Calculated properties

DFT-r2SCAN predicts that an O atom (bonded to 1 In and 2 Ga; 3.03 Å from the defect) at an O vacancy (charge 0; the missing O was bonded to 1 In and 2 Ga; nearest metals Ga at 1.5 Å, Ga at 1.7 Å, In at 2.2 Å, Ga at 3.5 Å and Ga at 3.6 Å) in amorphous InGaO_x (In/Ga = 1/5) (remark: not checked against measurements; a learned potential made the glass; with the core hole its sign may differ) has an initial-state O 1s core-level binding energy shift relative to the O average in the defect-free film of -0.15 eV and an O 1s BE shift (initial state only, same atom, defective minus pristine) of 0.19 eV.
RPBE on r2SCAN geometries gives Nb diffusing interstitially in titanium tantalum nitride TiTaN$_2$ in I4$_1$/amd, No. 141 (an ordered alloy) (remark: not checked against measurements) an E$_m$ (3D) of 1.80 eV, a highest saddle-point energy along the Nb diffusion path relative to bulk Nb of 9.72 eV, an energy of the true interstitial relative to the lowest-energy configuration, in which it occupies a host site of 0.61 eV and a direct interstitial hopping barrier (no intermediate substitutional configuration) of 1.19 eV.
DD-PBE0 on HSE06 geometries predicts that O$_{i}$–Hf$_{Zr}$ in monoclinic zirconia (charge -1, spin 1/2, about C1 symmetry) (remark: this charge is never the stable one) has an integrated spin density summed over all Hf sites of -0.01 electrons, an integrated spin density summed over all O sites of 1.04 electrons and an integrated spin density summed over all Zr sites of -0.04 electrons.
LAK ΔSCF on r2SCAN geometries predicts that a Ga atom (with a share of the trapped electrons; neighbours O at 1.84, 1.94, 2.06 and 2.21 Å; nearest metal In at 2.69 Å; 1.7 Å from the defect) at an O vacancy holding one H (charge -1; as H on metal; the missing O was bonded to 3 In and 1 Ga; nearest metals Ga at 1.7 Å, In at 2.0 Å, In at 2.4 Å, In at 2.7 Å and In at 2.9 Å) in amorphous InGaO_x (In/Ga = 1/1) (remark: not checked against measurements; a learned potential made the glass; the structure isn't a minimum in HSE06; it may ionize in a larger cell; metals trap two of the electrons, and in HSE06 such forms are almost never as stable as charge +1; without the cell's charged background, about 0.2 eV higher per unit of positive charge) has a Ga 2p chemical shift in binding energy, referenced to the average of all Ga sites in the defect-free film of -1.08 eV.
DFT-r2SCAN predicts that an O atom (bonded to 1 Ga and 3 Zn; 2.65 Å from the defect) at interstitial H (charge -1; as H on metal; nearest metals In at 1.8 Å, Zn at 2.0 Å, Ga at 2.7 Å, In at 2.8 Å and Zn at 2.9 Å) in a-InGaZnO (In:Ga:Zn = 3:1:2) (remark: not checked against measurements; a learned potential made the glass; usually not the lowest form at this charge; includes a lasting rearrangement of the glass; without the cell's charged background, about 0.2 eV higher per unit of positive charge; with the core hole its sign may differ) has an initial-state O 1s core-level binding energy shift relative to the O average in the defect-free film of -0.17 eV and an O 1s BE shift (initial state only, same atom, defective minus pristine) of 0.10 eV.
ωB97X-D3(BJ) predicts that the gas-phase reaction SiHCl(CH$_3$)$_2$ + H$_2$ → SiH$_2$ClCH$_3$ + CH$_4$ has a 298 K reaction entropy at 1 bar of 19.1 J/(mol K) and a zero-point vibrational energy contribution to the heat of reaction of 15.5 kJ/mol.
LAK with a full core hole on r2SCAN geometries predicts that an O atom (neighbours Ga at 1.90 Å (which has 4 O), Ga at 1.94 Å (4 O), Zn at 2.00 Å (4 O); 1.95 Å from the defect) at an O vacancy (charge +2; the missing O was bonded to 2 Ga and 1 Zn; nearest metals Zn at 1.8 Å, Ga at 2.1 Å, Ga at 2.6 Å, Zn at 3.0 Å and Ga at 3.3 Å) in amorphous GaZnO_x (Ga/Zn = 2/1) (1 eV broadening, energy scale calibrated to ZnO's measured peak) (remark: not checked against measurements; a learned potential made the glass) has a σ$_{peak}$ (O K-edge absorption, 1st of 2 peaks) of 1.46 Mb and an O K-edge XAS intensity at the top of peak 2 of 2 (as a cross section) of 0.43 Mb.
DFT-r2SCAN predicts that an O atom (bonded to 2 In and 2 Zn at 2.00 to 2.12 Å) in a-InGaZnO (In:Ga:Zn = 3:1:1) (defect-free, quenched sample 7) (remark: such values missed their lab check; a learned potential made the glass) has a NQCC C_Q for ¹⁷O of 2.11 MHz and a η (EFG) of 0.05.
LAK on r2SCAN geometries gives an O atom (bonded to 3 In and 1 Ga; 3.09 Å from the defect) at an O vacancy (charge 0; the missing O was bonded to 2 In and 1 Ga; nearest metals In at 1.6 Å, Ga at 1.6 Å, In at 2.3 Å, In at 3.2 Å and Ga at 3.5 Å) in amorphous InGaO_x (In/Ga = 3/1) (remark: such values missed their lab check; a learned potential made the glass; the sign means little, as η is near 1) a NQCC C_Q for ¹⁷O of -1.35 MHz.
harmonic transition-state theory on r2SCAN+rVV10//rev-vdW-DF2 gives the reaction C2H5* → CH3* + CH2* on Al/Cu-terminated θ-CuAl2(101) (remark: the same calculation in rev-vdW-DF2 missed its lab check on barriers) a base-10 logarithm of the forward reaction rate constant in s⁻¹ at 200 °C of -7.9, a base-10 logarithm of the forward reaction rate constant in s⁻¹ at 300 °C of -4.2, a base-10 logarithm of the forward reaction rate constant in s⁻¹ at 400 °C of -1.6 and a log10 of the reverse rate constant in s⁻¹ at 300 °C, per site at unit coverages of -2.7.
DFT-HSE06 gives Mo on In's site next to N on O's site in bixbyite In2O3 in Ia-3 (charge +1, spin 1/2, on the In site with 6 O at a mean 2.19 Å, about C1 symmetry, nucleus: In with 6 O at 2.12 to 2.24 Å, 3.95 Å from the atom with the most spin) (remark: the isotropic part lacks core polarization) a smallest-magnitude principal value of the ¹¹⁵In hyperfine tensor of 50.8 MHz, a ¹¹⁵In A-tensor principal component (middle in magnitude) of 50.9 MHz and a largest-magnitude principal value of the ¹¹⁵In hyperfine tensor of 56.0 MHz.
transition-state theory on ωB97M-V//r2SCAN+rVV10 gives the ligand transfer F* + B(CH3)3 → CH3* + BF(CH3)2, which hands CH3 to a top Al atom (originally bonded to 5 F) on α-AlF$_3$ (11$\bar{2}$0) (1.39 nm² cell) (remark: r2SCAN+rVV10 missed its lab check on barriers; the products lie above the transition state) a log10 of the rate in s⁻¹ at which a free site reacts over the barrier with the gas at 1 Torr, 150 °C of 2.1, a log10 of the rate in s⁻¹ at which a free site reacts over the barrier with the gas at 1 Torr, 250 °C of 1.7, a log10 of the rate in s⁻¹ at which a free site reacts over the barrier with the gas at 1 Torr, 350 °C of 1.4, a lg(k/s⁻¹) at 150 °C, reactant already adsorbed of 9.3, a lg(k/s⁻¹) at 250 °C, reactant already adsorbed of 10.2 and a lg(k/s⁻¹) at 350 °C, reactant already adsorbed of 10.9.